Simulation summary

amorphous indium-gallium oxide (1:2 In:Ga), O atom (bonded to 4 Ga at 1.89 to 2.29 Å), defect-free, melt-quenched sample 1
functional: LAK on r2SCAN geometries
remark: such values missed their lab check; a learned potential made the glass
C_Q (e²qQ/h) of ¹⁷O: 2.77 MHz

alpha-aluminum(III) oxide, Fe atom occupying an Al lattice site, spin magnetic moments of 4 and 3 μB in charge states -1 and -2, respectively
functional: r2SCAN
remark: such barriers missed their lab check, and real ones can be far lower
Eb,n (classical, CC diagram, q = -1 before capture): 0.06 eV
Marcus electron-capture barrier, q = -1: 0.06 eV

OH-terminated amorphous HfO2 (6.7 OH nm⁻²), reaction [C4H9S]* + Hf(NMe2)4 → NMe2* + [C4H9S]Hf(NMe2)3 (Hf(NMe2)4 = tetrakis(dimethylamido)hafnium) at a full inhibitor layer of butanethiol (bound by BuSH + OH* → C4H9S* + H2O; 3.3 per nm²), 1.19 nm² surface unit cell
functional: rev-vdW-DF2//r2SCAN+rVV10
remark: not checked against measurements; one patch of a glass that a learned potential made
adsorbed-product state energy with respect to the isolated reactants: -0.13 eV
overall reaction energy, separated reactants to separated products: 0.09 eV

single Zr atom adsorbed on clean TiN(100)
functional: transition-state theory on rev-vdW-DF2 with r2SCAN+rVV10's prefactor
remark: the same calculation in r2SCAN+rVV10 missed its lab check on barriers; the program warned about an electronic state
k_hop per path along the easiest direction (T = 25 °C): 1.4e+09 s⁻¹
k_hop per path along the easiest direction (T = 100 °C): 5.7e+09 s⁻¹
k_hop per path along the easiest direction (T = 250 °C): 2.8e+10 s⁻¹
k_hop per path along the easiest direction (T = 400 °C): 6.8e+10 s⁻¹

AlCl3 adsorbed on zinc-blende ZnS(110), with one H2S for each top Zn, a third of them split into SH and H, intact molecule, surface coverage 0.82 nm^-2
functional: rev-vdW-DF2//r2SCAN+rVV10
remark: not checked against measurements
E_ads (vs. ½ Al2Cl6): -0.84 eV

Sc-doped zinc-blende GaN (4.17% of cations replaced), no applied stress, one SQS realization with cell contents Ga46Sc2N48
functional: PBEsol
remark: the same calculation in HSE06 missed its lab check
calculated electronic band gap (counting any defect levels): 1.84 eV

InGaZnO4 (P2/m), Si on Ga's site next to interstitial O, Ga and Zn ordered in rows, charge -1, on the O site with 2 Ga at 1.89 to 1.90 Å and 2 Zn at 1.99 to 2.34 Å, atom: O with 1 Si at 1.66 Å and 2 Zn at 1.93 to 2.09 Å, part of the defect
functional: r2SCAN
O Bader charge q (ground state): -1.48 e

interstitial oxygen in amorphous indium gallium zinc oxide (In:Ga:Zn = 1:2:1), peroxide site, bond lengths at q = 0: O(1)–Ga 1.87 Å, O(1)–Zn 2.22 Å, O(2)–Zn 1.96 Å, O(2)–In 2.15 Å
functional: HSE06 (relaxed in HSE06)
remark: a learned potential made the glass; not checked against measurements, and a related check on crystals missed; one site in one model
U_eff: -1.17 eV